First-principles data

## orthorhombic Ga₂Al₃PAs₄(010) slab (Imm2), 8.0 Å thick
HSE06 results
E_surf: 0.78 J/m2

## trigonal cesium hexachloroplumbate(IV) (P3̄m1), (101̄0) slab, 12.6 Å thick
r2SCAN results
ionization energy: 6.67 eV

## triclinic Y₉ZrIn₆ (P1), middle dopant pair
HSE06 results
remark: doubtful: it includes the strain energy of another functional's geometry
defect–defect interaction energy (negative if attractive): 0.578 eV

## tetragonal Fe₃Co (P4/nmm), neutral iron monovacancy (site 2 of 3), 32-atom cell, Co-rich growth conditions
r²SCAN+rVV10 results
remark: doubtful: it includes the strain energy of another functional's geometry
E_f: 2.65 eV

## rhombohedral Ag₄Mn₃Te₈ (R3̄m), bismuth on the manganese site, 1/6 substitution
LDA results
remark: doubtful: it includes the strain energy of another functional's geometry
energy of substitution: 0.47 eV

## tetragonal WCr₂(001) slab (I4/mmm), 8.8 Å thick
r2SCAN results
D(E) averaged from about 0.2 eV below to about 0.2 eV above EF: 0.742 states/eV per atom
spin polarisation near the Fermi level: 49.41 %
max. atomic spin moment ms: 3.289 μB

## monoclinic fergusonite lutetium niobate(010) slab, 10.8 Å thick
rev-vdW-DF2 results
ionization energy: 7.39 eV

## hexagonal V₄AuSiC₂ (P6̄m2), neutral antisite silicon on the gold sublattice, 32-atom cell, chemical potentials of the pure elements
HSE06 results
remark: doubtful: it includes the strain energy of another functional's geometry
E_f: -0.11 eV

## tetragonal VCr₈(100) slab (I4/mmm), 17.0 Å thick
HSE06 results
calculated energy band gap: 0.00 eV

## tetragonal MnFe₇(100) slab (I4/mmm), 5.9 Å thick
HISS results
magnetization M: 3.07 μB/atom

## tetragonal Zn₅S₂SeTe₂(100) slab (I4̄m2), 4.0 Å thick
HSE06 results
mean nearest-neighbor separation: 2.375 Å
film thickness measured between the outermost atomic centers: 3.614 Å
min. internuclear distance: 2.248 Å

## HfMoO4 (I41/amd), neutral Xe interstitial, 24-atom cell
PBEsol+DMFT results
largest screened d-shell local moment in the paramagnetic phase: 1.722 μB
largest instantaneous d-shell magnetic moment: 2.117 μB

## orthorhombic MoSSe (Pmma), isolated sheet, 1-layer-thick film
PET-OMat-S+D3(BJ) (machine-learned potential) results
cleavage energy: 0.53 J/m2

## orthorhombic Cd₄S₃Se(110) slab (Pmn2₁), 10.9 Å thick
HSE06 results
ionization energy: 6.56 eV

## rhombohedral PdAu₁₂In₆(0001) slab (R3̄), 8.0 Å thick
r2SCAN results
E_surf: 0.52 J/m2

## trigonal Zr₂NbMo₃N₆ (P312), hafnium on the zirconium site (site 1 of 2), 1/6 substitution
PET-OMat-S (machine-learned potential) results
energy of substitution: -0.15 eV